compound; symmetry; case; observed; theory; remark; result
adsorbed CCHOH on Ir(111); -; -; -; rev-vdW-DF2; -; "net adsorbate charge (Bader partitioning of the electron density) -0.21 e; work function change upon adsorption at one adsorbate per 1.03 nm² -0.28 eV; highest-frequency harmonic mode of the adsorbate 3406 cm-1"
titanium disilicide (TiSi2); Fddd; Cr_Ti at the (001) stacking fault, 1/4[110] shift, indexed in the cell with c > a > b; -; r²SCAN; -; "μ(Cr) at the nearest site to the fault plane 0.27 μ_B; magnetic moment of Cr far from the fault 0.53 μ_B"
substitutional Y on the Hf site with a paired O vacancy at the 180° domain boundary on the (100) plane in polar Pca2₁ HfO2; -; with the tetragonal pattern reversed and the polar layers in register, charge +1, defect at (0, 0, 0) and (-0.25, -0.25, 0.25) of the non-polar parent's cell, 3-fold O site, one defect per 51 Å² of wall; -; PBEsol on r2SCAN+rVV10 geometries; "not checked against measurements; uncorrected for its images' field, which can attract the wall"; magnitude of the energy change of the defect from one domain to the other 0.000 eV
Ru(0001) with 4.0 Cl/nm² on the terrace; -; etch step *RuCl3 + *Cl → RuCl4(g) (the Ru is an adatom, and takes Cl from the terrace), 1.01 nm^2 surface supercell; -; rev-vdW-DF2//r2SCAN+rVV10; "not checked against measurements; its electronic state is in doubt"; "surface reaction energy before product desorption -0.25 eV; reaction energy to the most stable adsorbed product state found -0.36 eV"
isolated neutral Al–Au atom pair; -; for the lowest-energy unrestricted determinant found; -; scalar-relativistic r2SCAN; -; "spin-squared expectation value ⟨S²⟩ at 1.2 Å 2.01; spin-squared expectation value ⟨S²⟩ at 1.3 Å 0.00; spin-squared expectation value ⟨S²⟩ at 1.4 Å 0.00; spin-squared expectation value ⟨S²⟩ at 1.5 Å 0.00; spin-squared expectation value ⟨S²⟩ at 1.6 Å 0.00; spin-squared expectation value ⟨S²⟩ at 1.8 Å 0.00"
Si0.5Ge0.5(100)(2×1) with one Cl per dimer atom; -; "etch step (*Si)SiCl3 + *Ge-Cl → *Si-*Ge + SiCl4(g), where the two that stay were already bonded before the step (SiCl4 leaving, with a neighbour's Cl; once the site has reacted with 2 HCl), 1.22 nm^2 surface supercell"; -; rev-vdW-DF2//r2SCAN+rVV10; "r2SCAN+rVV10 missed its lab check on desorption; includes the strain of a crowded layer; one random arrangement of the alloy"; "ΔE_rxn including desorption of the products 0.29 eV; reaction energy of the product desorption step 0.14 eV"
Ag single atom on defective free-standing 1H-MoSe2 monolayer with a four-atom vacancy (1 Mo + 3 neighbouring Se) cut from the upper side; -; at the first-order saddle point of the penetration path; -; r2SCAN+rVV10; -; "z coordinate relative to the sheet's mid-plane -1.30 Å; QB(Ag) 0.13 e; Hirshfeld-partitioned spin magnetization on Ag 0.06 μ_B; total spin magnetic moment 1 μ_B; r_min(Ag–Se) 2.57 Å; r_min(Ag–Mo) 2.79 Å"
isolated neutral Ti–I atom pair; -; lowest electronic state found, head-on collision, vs. center-of-mass energy; -; scalar-relativistic Hartree-Fock; not checked against measurements; "minimum interatomic separation R_min in a collision at 1000 eV 0.615 Å; minimum interatomic separation R_min in a collision at 3000 eV 0.4284 Å"
rutile TiO2/HfO2 (110) superlattice; -; 1/1 cation-plane sequence, zero-stress Pm cell; -; r2SCAN+rVV10; not checked against measurements; "effective coordination number (ECN) of hafnium 6; max. Hf displacement from ideal site 0.02 Å; max. O displacement from ideal site 0.08 Å"
amorphous indium gallium zinc oxide (In:Ga:Zn = 10:1:1 in atomic ratio) with interstitial oxygen; -; site optimized at q = 0 to a peroxide unit, with In neighbors 2.18 and 2.26 Å from one O and 2.16 and 2.22 Å from the other; -; HISS; "a learned potential made the glass; not checked against measurements, and a related check on crystals missed; a single hole may be bound too weakly; one site in one model"; effective electron–electron correlation energy U -0.76 eV
gas-phase dissociation triaz⁺ → (CH3)2CHNNNC(CH3)2⁺ + H; -; parent molecule: the neutral radical of the 1,3-diisopropyltriazenido ligand; -; ωB97M-V//ωB97X-D3(BJ); not checked against measurements; reaction energy for dissociation at 0 K 2.71 eV
non-crystalline In–Ga–Zn oxide with [In]:[Ga]:[Zn] = 3:1:1; -; O atom (bonded to 2 In, 1 Ga and 1 Zn at 1.98 to 2.31 Å), non-defective cell, melt-quench realization 2; -; HSE06 on r2SCAN geometries; "such values missed their lab check; a learned potential made the glass"; ¹⁷O C_Q 3.95 MHz
diamond cubic silicon; Fd-3m; Va(Si)-O(i) associate, most stable geometry for each charge state; -; DD-r2SCAN; -; "charge-state +1 relaxation volume, Fermi level pinned to the valence band edge -4.8 Å3; charge-state +1 relaxation volume, Fermi level pinned to the conduction band edge -7.5 Å3; (dE_f/dε_∥)_min over orientations, (001) biaxial strain, tension positive, q = +1, EF = E_VBM -17 meV/%; maximum dE_f/dε over defect orientations for biaxial tensile strain in the (001) plane, q = +1, EF at the VBM 147 meV/%; lowest slope of formation energy vs. tensile strain among defect orientations, uniaxial stress along [110], charge +1, Fermi level at the valence band maximum -8 meV/%; upper limit over orientations of the formation energy vs. tensile strain slope, uniaxial stress along [110], charge +1, Fermi energy at the valence band edge 126 meV/%"
C-type yttria; -; point defect Se(O); -; HSE06; this charge state isn't settled; "shortest Se–Y bond length, q = 0 2.55 Å; Se off-site displacement, q = 0 0.51 Å; shortest Se–Y bond length, q = -1 2.55 Å; Se off-site displacement, q = -1 0.50 Å"
wurtzite AlN co-doped with Mg (16.7% of cation sites) and Ta (8.33% of cation sites); -; (0001) epitaxial film, biaxial strain of -3%, alloy modelled by one Al36Mg8Ta4N48 SQS, spatially uniform P reversal passing through hexagonal BN-like layers; -; r2SCAN+rVV10; -; "average anion displacement relative to the cations 1.288 Å; average effective charge carried by an anion during switching -2.92 e"
palladium silicide (Pd2Si); P-62m; O(i) diffusion, at the top of the highest barrier on the 3D diffusion pathway, 1 Si and 1 Pd neighboring O; -; r²SCAN; -; "net Bader charge of oxygen -1.33 e; oxygen atomic volume V from Bader partitioning 9.5 Å3"
first transition state in the aqueous oxidation of the Si-Si bond of SiH(OSiH3)2-SiH3 (a cluster model of silicon's native oxide) by peracetic acid; -; "3 further explicit waters, etchant at 1 mol/L, multistep oxidation; at this point: Si-O forms and 2 H transfers"; -; B3LYP-D4/C-PCM; -; "Si–Si_LG distance (LG: leaving group) 2.365 Å; absolute value of the imaginary frequency 533 cm-1; d(Si–O) of the forming bond 1.935 Å; angle between the incoming and leaving groups at the reaction center 91 °"
gas-phase OH⁺ formation via e⁻ + TiF(OH)2 → TiF(OH) + OH⁺ + 2e⁻; -; -; -; CCSD(T)//ωB97X-D3(BJ); not checked against measurements; 0 K thermochemical threshold energy 18.24 eV
(31-41) twin interface in Os (hcp); -; -; -; PBEsol; not checked against measurements; work of separation 6.06 J/m^2
CaC2-type lanthanum dicarbide; -; -; a = 3.939, c = 6.579 Å; r²SCAN; -; "a-axis length 3.954 Å; lattice parameter c 6.576 Å"
aqueous [TeO2F2(OH)2]²⁻; -; octahedral, singlet; -; B3LYP-D4/C-PCM with no outer waters; -; "bond length r(O-H) at the H bearing the most positive charge 0.973 Å; ZPE correction 92.4 kJ mol⁻¹; Te coordination number 6"
the gas-phase reaction Ga(OtBu)3 + HF → GaF(OtBu)2 + tBuOH; -; -; -; ωB97M(2)//PBE0-D3(BJ); not checked against measurements; reaction enthalpy ΔHr at T = 298 K -17.4 kJ mol⁻¹
substitutional chlorine impurity (Cl_O) in low-density (4.75 g cm⁻³) amorphous InGaZnO4; -; charge -1, as a chloride ion, with two electrons trapped near it, with Cl bonded to Zn at 2.42 Å, In at 2.53 Å; -; r²SCAN; "a learned potential made the glass; the ion has left its site, so it's more like an interstitial near a neutral vacancy"; "highest harmonic LVM wavenumber of the defect in a rigid host 207 cm-1; atoms-in-molecules (AIM) charge on that chlorine atom -0.65 e"
H3PO4 attack on a SiF3-OSi(OSiH3)3 cluster representing SiO2 with Si–O bond rupture in aqueous medium; -; 3 additional explicit water molecules, 1 M etchant, associative pathway, not the lowest path found; -; PBE0-D3(BJ)/SMD//B3LYP-D4; this method missed its lab check; Gibbs free energy of activation ΔG‡ at 25 °C for the greatest climb from the reactants or any previously reached minimum 54.8 kJ mol⁻¹